DFT results

Formula	Symmetry	Case	Functional	Remark	Result
perovskite-type BaZrO3 in which scandium replaces 1 of the zirconium atoms and fluorine replaces 1 of the oxygen atoms in 8 formula units	-	lowest-energy configuration found, zero stress, space group Pm, pseudocubic axes with a ≤ b ≤ c	PBEsol	not checked against measurements; the cell is polar, so this may be a frozen ferroelectric's response; its symmetry isn't settled; includes local shifts around the defects	ionic contribution to the polarization based on formal charges 2.0 μC cm⁻²
amorphous InGaZnO4 surface with OH at an areal density of 6.9 nm⁻²	-	C atom (in C5H14NOSn; bonded to H, 2 C and Sn) of the adsorbed product of the step O-Sn(iPr)(NMe2)2* + H2O → O-Sn(iPr)(NMe2)(OH)* + HNMe2 (earlier: Sn(iPr)(NMe2)3 binds at O-H and loses NMe2 as HNMe2), adsorbed at a surface density of 0.86 × 10¹⁴ per cm²	HSE06 ΔSCF on r²SCAN+rVV10 geometries	not checked against measurements; one small patch, and a learned potential made the glass; the surface is metastable, as it has a lower form; the product may have lower forms	core-level C 1s binding-energy shift (relative to C bonded to H, 2 C and Sn in gaseous Sn(iPr)(NMe2)3) -0.38 eV
c-silicon	-	O–Pt defect pair (O_i–Pt_Si), M_tot = 0 μ_B at q = 0, M_tot = 1 μ_B at q = -1	HISS	this method missed its lab check	acceptor ionization energy (0/1-) 1.08 eV; E_CBM - E(0/1-) 0.35 eV
w-aluminum nitride	-	Ga–Ca defect pair (Ga_Al–Ca_Al), charge 0, spin 1/2, about C1 symmetry, nucleus: Al with 4 N at 1.86 to 1.93 Å, 1.93 Å from the atom with the most spin	HSE06	the isotropic part lacks core polarization	smallest-magnitude principal value of the ²⁷Al hyperfine tensor -20.3 MHz; principal ²⁷Al hyperfine coupling of second-largest magnitude -22.6 MHz; largest-magnitude principal component of A(²⁷Al) -23.5 MHz
VCl4 + N2H4 → V(NH2NH)Cl3 + HCl (gas-phase protonolysis)	-	-	r²SCAN-D4//ωB97X-D3(BJ)	the same calculation in ωB97M-V missed its lab check on activation energies; the saddle lies below the separated products	ΔH‡(298 K) relative to separated reactants on the doublet surface -35.2 kJ/mol
reaction Ni(CO)4* → Ni(CO)3* + CO* on Ni-terminated δ-Ni2Si(100) (axes b < a < c) precovered with 5.7 CH3 per nm²	-	1.05 nm² of surface per periodic cell	optB88-vdW//rev-vdW-DF2	the same calculation in rev-vdW-DF2 missed its lab check on clean surfaces' barriers; the layer rearranges into a higher form than its reference, and a lower one may exist; the saddle is mainly another motion than the bond's breaking	Ea,app (from the gas-phase reactant) -1.21 eV
Si(OH)F2-OSiH3 cluster model of SiO2 at the first transition state of silicon–oxygen bond scission by OH⁻ in water	-	4 further explicit waters, etchant at 1 mol/L, associative path; at this point: Si-O forms and H transfer	ωB97M-V/SMD//B3LYP-D4	-	Wiberg bond order between the central Si and the leaving O 0.66; net atomic charge of the silicon centre from intrinsic atomic orbitals 1.93 e; IAO-derived partial atomic charge on the O being displaced -1.03 e; Wiberg bond index of the forming Si–O bond 0.35
bare RuAl(110)	-	Cl atom (bonded to Nb) of intact adsorbed NbCl5, coverage 1.00 per nm²	RPBE ΔSCF on r²SCAN+rVV10 geometries	not checked against measurements; at best metastable, as a reacted form is lower; a charge-transfer final state, so the main line may lie higher	ΔEB(Cl 2p3/2) + Φ(adsorbate-free surface), relative to the average over 5 Cl bonded to Nb in gaseous NbCl5 -3.78 eV
zinc-blende gallium arsenide	F-43m	H–B defect pair (H_i–B_Ga), charge 0, spin 1/2, about C3v symmetry, nucleus: Ga with 4 As at 2.43 to 2.45 Å, 2.43 Å from the atom with the most spin, mean of 3 alike	HSE06	-	N↑ − N↓ in the atom's Voronoi cell 0.007 electrons; site-projected net spin of s character (PAW sphere) -0.004 electrons; PAW-sphere p spin population of the atom -0.008 electrons; d-orbital spin population in the atom's PAW sphere 0.010 electrons
amorphous indium-gallium oxide (1:5 In:Ga)	-	O atom (bonded to 3 Ga; to 2 Ga without the defect; 2.53 Å from the defect) at interstitial H (charge -1; as H on metal; nearest metals Ga at 1.5 Å, In at 2.5 Å, Ga at 2.8 Å, Ga at 2.9 Å and Ga at 3.2 Å)	r2SCAN	not checked against measurements; a learned potential made the glass; usually not the lowest form at this charge; without the cell's charged background, about 0.2 eV higher per unit of positive charge; with the core hole its sign may differ	initial-state O 1s core-level binding energy shift relative to the O average in the defect-free film -0.24 eV; O 1s binding energy shift without final-state effects, relative to the same atom in the absence of the defect 0.11 eV
β-gallium oxide	-	Zn–N defect pair (Zn_Ga–N_O), charge +2, spin 1, on the Ga site with 4 O at a mean 1.84 Å and the O site with 3 Ga at a mean 1.91 Å, about C1 symmetry, nucleus: N with 1 O at 1.27 Å and 1 Zn at 2.20 Å, part of the defect and with the most spin	r²SCAN on HSE06 geometries	the ground state is unsure; in a test radical the isotropic part was over 25% off the all-electron value	a_iso(¹⁴N) 41.9 MHz; axial part b of the ¹⁴N hyperfine interaction (A∥ = a_iso + 2b) -19.0 MHz
gas-phase dissociative electron attachment e⁻ + Nb(iPr)Cl4 → Nb(iPr)Cl3⁻ + Cl	-	-	PBE0-D3(BJ)//ωB97X-D3(BJ)	not checked against measurements	Eth (thermochemical, 0 K) 1.15 eV
C	Fd-3m	Al on C's site next to Mg on C's site, in its lowest form at each charge	r2SCAN	-	minimum principal component of the elastic dipole tensor, charge state +1, Fermi level at the valence band maximum (positive for expansion) 33.3 eV; second-largest principal value of the elastic dipole tensor Pij at q = +1 with the Fermi level at the valence band edge (positive sign for expansion) 55.5 eV; P1 in the +1 charge state for EF = Ev (elastic dipole principal values ordered P1 ≥ P2 ≥ P3, positive for dilatation of the crystal) 55.5 eV
a regular Si-O bond near the interface of amorphous SiO2 on β-Ga2O3(-201)	-	1.7 Å into the amorphous SiO2 from interface 1, total charge 0, reaction: Si-O + H2 → Si-H + H-O	r2SCAN	one path at one site in one model; the bonds that change differ from those named; an end point may not be fully relaxed; more than one step, with one saddle converged; not checked against measurements	transition-state energy relative to the isolated neutral site and gas-phase H2 1.82 eV
γ-indium monoselenide	R3m	Au in an interstitial position, chemical potentials referenced to the elemental phases	HSE06	a lower state may be missing; not checked against measurements	energy of defect formation with the Fermi level at the gap centre 1.19 eV; ground-state defect charge for EF − EV = Eg/2 1 e; formation energy in the +1 charge state with the Fermi level at the valence band maximum 0.61 eV
interstitial H in amorphous In-Ga-Zn oxide (In:Ga:Zn = 3:1:2)	-	Fermi level at the conduction band minimum, against ½H2	r2SCAN	a learned potential made the glass; the activation energy is too high, to judge by measurements	σ(E_f,min + Em,LR) over samples, q = +1 0.12 eV
Ru(OH)2F3 + H2O → Ru(OH)3F2 + HF (gas-phase protonolysis)	-	-	ωB97X-D3(BJ)	-	ΔS of reaction at 1 bar and 298 K -9.1 J/(mol K); ΔZPVE from reactants to products -1.3 kJ/mol
Ga_Mo in a-Mo2C	-	sample mean, one value per site	r2SCAN	not checked against measurements; a learned potential made the glass; sites were chosen for an easy hop of the host's atom	attractive interaction energy with a neighbouring Mo vacancy (negative if repulsive) 0.24 eV
NO on the clean rutile SnO2(110) surface	-	0.78 intact molecules per nm²	r²SCAN+rVV10	a self-trapped state could be lower; the gap nearly closes, so it's sensitive to the cell and method	adsorption energy contribution from nonlocal vdW correlation -0.13 eV; ΔZPE of adsorption 0.06 eV; largest harmonic wavenumber of the adsorbed species 1861 cm-1
adsorbed TaCl5 on an unsupported WS2 monolayer	-	0.72 intact molecules per nm²	RPBE-D3//r²SCAN+rVV10	not checked against measurements	adsorption energy, negative when adsorption is favourable -0.54 eV
β-Si3N4(0001) with 6.0 NH2 and 6.0 NH per nm²	-	reaction Ni(CO)4 → Ni(CO)3* + CO (neutral ligand's displacement), 1.50 nm² cell	r²SCAN+rVV10	-	R(Ni-N) in the transition-state geometry, new bond 2.97 angstrom; TS bond length of the Ni–C bond that is cleaved 2.72 angstrom; lower bound on the imaginary mode frequency at the first-order saddle point 119 cm-1
palladium (Pd)	Fm-3m	He in an interstitial position, competing low-energy geometry, He–Pd coordination number 3, d(He–nearest ideal Pd site) = 1.42 Å	RPBE on rescaled r²SCAN geometries	not checked against measurements; run without spin, though r2SCAN would give the crystal moments	E − E_ref (no ZPE, ref. = most stable site in r2SCAN, with He adjacent to 6 Pd) 0.12 eV
single Ni impurity atom in a borosilicate glass of composition four B to 15 Si	-	charge state -1, ground-state site in each structural model, averaged over models	r2SCAN	this method missed its lab check; the glass is a bond-switching model	shortest interatomic distance from Ni 1.96 angstrom
aqueous-phase oxidation of the Si-Si bond of SiH3-SiH3 (Si cluster model) by H2O2	-	extra explicit H2O: 4, etchant: 1 mol/L, reaction type: multistep oxidation	ωB97M-V/C-PCM//B3LYP-D4	this method missed its lab check; in ωB97M-V/SMD it lies below a neighboring minimum, so is no barrier from that side	free energy of activation from the separated reactants to the first transition state at 25 °C (Si–O bond formation with 2 hydrogen transfers) 96.2 kJ/mol
P substituting for Cu at the Σ5 (310)[001] symmetric tilt grain boundary in θ-CuAl2	-	1.1 solutes per nm² of boundary	r²SCAN + Landauer transport	this method missed its lab check on pure metals' clean boundaries; may include another fault beside the boundary; may not be converged	added area-specific resistance vs. the undoped boundary 0.127 fΩ m²; RA product 0.629 fΩ m²; R̄ 36.8 %; Landauer conductance per unit area 0.5851 ×10¹⁵ S/m²
aqueous cleavage of the Si-O bond of Si(OH)3-OB(OH)3⁻ (a cluster model of borosilicate glass) by HF2⁻ with NH4⁺	-	associative route in 1 M pre-associated etchant with 3 extra explicit solvent waters	B3LYP-D4/C-PCM	this method missed its lab check	free energy rise between the two structures that determine the ωB97M-V barrier (25 °C) 43.4 kJ/mol
bixbyite indium oxide	Ia-3	Sn–Mg defect pair (Sn_In–Mg_In), lowest-energy configuration for each charge state	DD-r²SCAN	the supercell may bias an open shell's anisotropy; not checked against measurements	minimum dE_f/dε over defect orientations for biaxial tensile strain in the (001) plane, q = +1, EF at the VBM 43 meV/%; upper bound over defect orientations of the formation energy change per unit tensile biaxial strain in the (001) plane, charge +1, Fermi level at VBM 97 meV/%; dE_f/dε for uniaxial stress ∥ [110] (ε > 0 in tension, q = +1, EF = E_VBM, min. over orientations) -4 meV/%; max ∂E_form/∂ε for [110] uniaxial stress, tension positive, maximum taken over orientations, charge state q = +1, εF = VBM 55 meV/%
bond-breaking step HCHO* → HCO* + H* on fluorine-precovered molybdenum (110), 10.7 F nm⁻²	-	1.12 nm² of surface per periodic cell	harmonic transition-state theory on RPBE//rev-vdW-DF2	the layer has a lower arrangement that the search missed; the layer rearranges into a higher form than its reference, and a lower one may exist; any barrier to entering the layer is left out	log10 of the reactive sticking probability at 300 °C, assuming no blocking by the layer 0.0
native O atom near the interface of HfO2 on Si(001)	-	0.1 Å into the amorphous HfO2 from interface 2, the lower (001) face of Si against HfO2, total charge +1, reaction: H in a bond of the channel → H on the interface's O	HSE06	one path at one site in one model; an end point may not be fully relaxed; more than one step, with one saddle converged; the path dips below its end; not checked against measurements	reverse energy barrier 1.03 eV
the gas-phase dissociative electron attachment e⁻ + Mg(SiMe3)Cl → MgCl⁻ + SiMe3	-	-	r²SCAN-D4//ωB97X-D3(BJ)	not checked against measurements	Eth (thermochemical, 0 K) 0.79 eV
an O vacancy near the interface of amorphous Al2O3 on amorphous InGaZnO4	-	0.4 Å into the amorphous Al2O3 from interface 2	HISS	one site in one model; one charge is only metastable; the defect moves or rebonds away from this site; an unsure charge correction; a lower structure may be missing; the same calculation in HSE06 missed its lab check	thermodynamic transition level ε(+2/+1) relative to the valence band maximum of amorphous InGaZnO4 6.03 eV
MgZnO2 (Pmc21) with Nb on 6.25% of the Mg sites (1.3×10²¹ cm⁻³)	-	ordered alloy, periodic array of neutral dopants, at the undoped r2SCAN lattice, no spin-orbit coupling	LAK on r²SCAN geometries	not checked against measurements	EF − EC 1.063 eV